Calculated properties

HSEsol predicts that the (110) surface of Ir2Si (Fm-3m) (11.9 Å film) has a vacuum work function of 5.2 eV.
DFT-PBEsol predicts that the (0 1 0) surface of monoclinic AtBa2N2 (C2/c) (4.4 Å thick layer) has a vacuum work function of 2.2 eV.
DFT-HSE06 predicts that the (10-10) surface of C14 Laves phase ScTc2 (P63/mmc) (9.0 Å film) has a vacuum work function of 3.6 eV.
DFT-HSE06 gives the (1 0 0) surface of tetragonal BaMg2Si2 (I4/mmm) (11.5 Å thick layer) a vacuum work function of 3.2 eV.
optPBE-vdW predicts that the (10-10) surface of hexagonal Ag3MgZn3 (P6_3/m) (13.0 Å thick layer) has a vacuum work function of 4.6 eV.
DFT-r2SCAN predicts that the (10-10) surface of hexagonal Ag3Au2Y3 (P-62m) (19.1 Å thick layer) has a vacuum work function of 3.4 eV.
DFT-HSE06 gives the (1 1 0) surface of tetragonal Al4CoCuRu2 (P4mm) (6.3 Å thick layer) (remark: doubtful) a vacuum work function of 4.8 eV.
DFT-r2SCAN gives a (110)-oriented slab of AlOs (approximately 11 Å thick, with Fe on the outermost Os sites) a vacuum work function of 4.7 eV.
DFT (LDA) predicts that a two-dimensional crystal of rhombohedral CaGe2P2 (R-3m) (number of layers: 2) (remark: doubtful) has a vacuum work function of 4.1 eV.
DFT-PBEsol gives the (11-20) surface of trigonal AsCNbZr (P-3m1) (8.4 Å thick layer) (remark: doubtful: the differences between the cells may be largely numerical noise or rounding) a vacuum work function of 3.9 eV.
DFT-PBEsol predicts that the (1 1 0) surface of monoclinic S5Sc6 (C2/m) (10.3 Å thick layer) has a vacuum work function of 2.9 eV.
DFT-PBEsol predicts that the (101) surface of ScZr4In5 (P4/mmm) (9.3 Å film) has a vacuum work function of 3.8 eV.
DFT-HSE06 gives the (11-20) surface of hexagonal C2SV4Zn (P-6m2) (7.5 Å thick layer) a vacuum work function of 4.0 eV.
HSE12s predicts that the (010) surface of IrNi5Zn6 (Cmmm) (18.3 Å film) has a vacuum work function of 4.5 eV.
DFT-PBEsol gives the (0001) surface of Pd3Cu (P63/mmc) (4.4 Å film) a vacuum work function of 5.3 eV.
DFT-r2SCAN predicts that the (1 1 0) surface of cubic Cu2HoIn (Fm-3m) (4.6 Å thick layer) has a vacuum work function of 3.1 eV.
DFT-HSE06 predicts that the (1 0 0) surface of monoclinic Ag4AuIn (C2/m) (4.3 Å thick layer) (remark: doubtful: the k-mesh, or the interpolation on it, may be too coarse) has a vacuum work function of 4.0 eV.
BEEF-vdW predicts that the (1 1 0) surface of tetragonal CaSc4Zn5 (P4/mmm) (9.5 Å thick layer) has a vacuum work function of 3.8 eV.
rMS-RPBEl predicts that a two-dimensional crystal of monoclinic SnTe4Zr (P2/m) (1 monolayer) has a vacuum work function of 5.2 eV.
r²SCAN+D3(BJ) gives a sheet of Nb3VTe8 (R-3m) (2 layers) (remark: not the ground state; doubtful) a vacuum work function of 4.8 eV.
DFT (LDA) predicts that a (110) film of Y5RuCu4 (about 7 Å thick, with Pd for the outermost Cu) has a vacuum work function of 3.2 eV.
DFT-HSE06 gives the (10-10) surface of Co3PtNi3 (P63/m) (11.5 Å film) a vacuum work function of 4.2 eV.
DFT-r2SCAN predicts that the (1 0 0) surface of tetragonal HfNiRuSi2 (I-4m2) (7.6 Å thick layer) has a vacuum work function of 4.6 eV.
DFT-PBEsol predicts that the (010) surface of V3S4 (C2/m) (7.9 Å film) (remark: not the ground state) has a vacuum work function of 4.9 eV.
DFT-PBEsol gives the (1 1 0) surface of cubic FeIrRhSc (F-43m) (6.5 Å thick layer) a vacuum work function of 4.4 eV.
DFT-PBEsol predicts that the (001) surface of Ta2Cr (I4/mmm) (4.8 Å film) has a vacuum work function of 3.9 eV.
DFT-r2SCAN predicts that an arsenic atom occupying a selenium lattice site in a sheet of TiSe2 (titanium diselenide) (1 out of 24) has a vacuum work function of 5.8 eV.
DFT-HSE06 gives the (1 0 1) surface of tetragonal Nb2Rh (I4/mcm) (4.0 Å thick layer) a vacuum work function of 4.1 eV.
DFT-PBEsol predicts that the (1 1 0) surface of tetragonal In8Sn (I4/mmm) (13.6 Å thick layer) has a vacuum work function of 4.1 eV.
DFT-PBEsol predicts that the (1 1 0) surface of tetragonal TiVZn4 (P4/mmm) (9.6 Å thick layer) (remark: doubtful) has a vacuum work function of 4.2 eV.
DFT (LDA) predicts that the (1 0 0) surface of tetragonal PdZn3 (I4/mmm) (9.2 Å thick layer) has a vacuum work function of 4.7 eV.
When SiC (phase not stated) is measured, the work function is 3.5 eV (thermionic emission). WC gives the (010) surface of SiC (Cm) (7.4 Å film) (remark: doubtful) a vacuum work function of 4.9 eV.